DFT results

| compound | symmetry | case | theory | remark | result |
|---|---|---|---|---|---|
| cubic CuIr$_{2}$S$_{4}$ | - | -4.5% biaxial strain parallel to (001) | PBE | doubtful | density of electronic states g(E) within roughly 0.4 eV on either side of the Fermi level 0.485 states/eV per atom |
| HfNbTi2O8 | Cmm2 | - | LDA | doubtful | density of electronic states g(E) within roughly 0.4 eV on either side of the Fermi level 0.369 states/eV per atom |
| TaNbCN | P-6 | - | SCAN | - | density of electronic states g(E) within roughly 0.4 eV on either side of the Fermi level 0.366 states/eV per atom |
| Fe$_{3}$CoNi$_{8}$ | No. 47 | - | r2SCAN | - | density of electronic states g(E) within roughly 0.4 eV on either side of the Fermi level 0.522 states/eV per atom; DOS spin polarization near E$_{F}$ -46.39 %; maximum site-projected spin moment 3.180 μB |
| RbVMnO$_{6}$ | No. 74 | +2.25% biaxial strain parallel to (100) | r2SCAN | - | density of electronic states g(E) within roughly 0.4 eV on either side of the Fermi level 0.463 states/eV per atom; DOS spin polarization near E$_{F}$ 92.65 %; maximum site-projected spin moment 1.514 μB |
| Hf$_{3}$Ta$_{2}$Se$_{8}$Te$_{2}$ | No. 156 | at 1 gigapascals | r²SCAN+D3(BJ) | - | density of electronic states g(E) within roughly 0.4 eV on either side of the Fermi level 0.343 states/eV per atom |
| Ba$_{4}$Zr$_{3}$TaO$_{12}$ | No. 229 | - | r²SCAN+rVV10 | - | density of electronic states g(E) within roughly 0.4 eV on either side of the Fermi level 0.149 states/eV per atom |
| Y$_{2}$C$_{3}$ (yttrium sesquicarbide) | No. 220 | +2.25% biaxial strain parallel to (001) | LDA | - | density of electronic states g(E) within roughly 0.4 eV on either side of the Fermi level 0.358 states/eV per atom |
| ordered NbW$_{0.5}$Mo$_{0.5}$S$_{4}$ | No. 8 | -4.5% uniaxial deformation along [001], cell otherwise fixed | PBE+D3(BJ) | doubtful | density of electronic states g(E) within roughly 0.4 eV on either side of the Fermi level 0.450 states/eV per atom |
| cubic BaFeO3 | Pm-3m | spins ferromagnetic | PBE | - | density of electronic states g(E) within roughly 0.4 eV on either side of the Fermi level 0.239 states/eV per atom; DOS spin polarization near E$_{F}$ -8.56 %; maximum site-projected spin moment 2.940 μB |
| ZrTaCu$_{2}$ | No. 99 | at 4 gigapascals | r2SCAN | - | density of electronic states g(E) within roughly 0.4 eV on either side of the Fermi level 0.809 states/eV per atom |
| CoPdSi4 | R-3m | on the lattice of CoNiSi4 | PBE | - | density of electronic states g(E) within roughly 0.4 eV on either side of the Fermi level 0.185 states/eV per atom |
| SrLaAuSi3 | Amm2 | - | PBE | doubtful | density of electronic states g(E) within roughly 0.4 eV on either side of the Fermi level 0.426 states/eV per atom |
| ScSe (scandium monoselenide) | No. 164 | - | LDA | - | density of electronic states g(E) within roughly 0.4 eV on either side of the Fermi level 0.475 states/eV per atom |
| W$_{3}$Nb$_{3}$Al$_{2}$C$_{4}$ | No. 156 | constrained to the Ti$_{3}$Nb$_{3}$Al$_{2}$C$_{4}$ lattice | PBE | - | density of electronic states g(E) within roughly 0.4 eV on either side of the Fermi level 0.493 states/eV per atom |
| TiNb$_{7}$N$_{8}$ | No. 47 | - | PBEsol | - | density of electronic states g(E) within roughly 0.4 eV on either side of the Fermi level 0.467 states/eV per atom |
| ZrSi$_{5}$C$_{3}$Ge$_{3}$ | No. 156 | - | PBE | - | density of electronic states g(E) within roughly 0.4 eV on either side of the Fermi level 0.304 states/eV per atom |
| V$_{5}$Mn$_{5}$Si$_{6}$ | No. 157 | - | r2SCAN | not the ground state; doubtful | density of electronic states g(E) within roughly 0.4 eV on either side of the Fermi level 0.651 states/eV per atom; DOS spin polarization near E$_{F}$ 8.18 %; maximum site-projected spin moment 3.105 μB |
| ZrWO$_{4}$ | No. 7 | - | RPBE | - | density of electronic states g(E) within roughly 0.4 eV on either side of the Fermi level 0.381 states/eV per atom |
| Hf$_{2}$Ti$_{2}$AlN$_{3}$ | No. 164 | - | LDA (VWN) | - | density of electronic states g(E) within roughly 0.4 eV on either side of the Fermi level 0.292 states/eV per atom |
| V$_{6}$O$_{13}$ (hexavanadium tridecaoxide) | No. 12 | -1% biaxial strain parallel to (001) | PBE | - | density of electronic states g(E) within roughly 0.4 eV on either side of the Fermi level 0.319 states/eV per atom; DOS spin polarization near E$_{F}$ 62.67 %; maximum site-projected spin moment 0.726 μB; strain energy per atom 2.747 meV/atom; avg. in-plane stress (+ = tension) -3.745 GPa |
| Ta$_{4}$HfNbC$_{2}$N$_{4}$ | No. 156 | - | PBE | - | density of electronic states g(E) within roughly 0.4 eV on either side of the Fermi level 0.458 states/eV per atom |
| Re4S3Se2Te3 | P3m1 | - | rSCAN | - | density of electronic states g(E) within roughly 0.4 eV on either side of the Fermi level 0.732 states/eV per atom |
| Hf3TiAl2C2 | P-6m2 | - | PBE | - | density of electronic states g(E) within roughly 0.4 eV on either side of the Fermi level 0.346 states/eV per atom |
| V$_{5}$B$_{2}$Si T2 phase | - | -2% axial strain in the [001] direction | r2SCAN | - | density of electronic states g(E) within roughly 0.4 eV on either side of the Fermi level 0.434 states/eV per atom; strain energy per atom 5.809 meV/atom; axial stress under uniaxial loading (tensile positive) -8.312 GPa |
| Sn$_{2}$Si$_{4}$C$_{5}$Ge | No. 156 | - | PBEsol | - | density of electronic states g(E) within roughly 0.4 eV on either side of the Fermi level 0.164 states/eV per atom |
| Nb$_{3}$VO$_{8}$ | No. 65 | +2.4% uniaxial deformation along [001], cell otherwise fixed | PBEsol | - | density of electronic states g(E) within roughly 0.4 eV on either side of the Fermi level 0.502 states/eV per atom; DOS spin polarization near E$_{F}$ 30.94 %; maximum site-projected spin moment 1.944 μB; strain energy per atom 6.162 meV/atom; axial stress under uniaxial loading (tensile positive) 7.767 GPa |
| Co$_{3}$NiSi$_{8}$ | No. 12 | -1% biaxial strain parallel to (001) | PBE | - | density of electronic states g(E) within roughly 0.4 eV on either side of the Fermi level 0.278 states/eV per atom; strain energy per atom 2.033 meV/atom; avg. in-plane stress (+ = tension) -2.443 GPa |
| Ag$_{9}$InSnBi | No. 156 | - | LDA | - | density of electronic states g(E) within roughly 0.4 eV on either side of the Fermi level 0.329 states/eV per atom |
| SnSi$_{2}$ | No. 156 | -1.2% biaxial strain parallel to (0001) | PBE | - | density of electronic states g(E) within roughly 0.4 eV on either side of the Fermi level 0.179 states/eV per atom; avg. in-plane stress (+ = tension) -1.701 GPa |
| FeNiO2 | C2/m | +0.5% uniaxial strain along [010] | LDA | doubtful: the average over energy may be far from the value at the Fermi level itself, and can even change the other way | density of electronic states g(E) within roughly 0.4 eV on either side of the Fermi level 0.808 states/eV per atom |
| ordered SnW$_{0.5}$Mo$_{0.5}$Se$_{4}$ | No. 44 | - | rev-vdW-DF2 | - | density of electronic states g(E) within roughly 0.4 eV on either side of the Fermi level 0.320 states/eV per atom |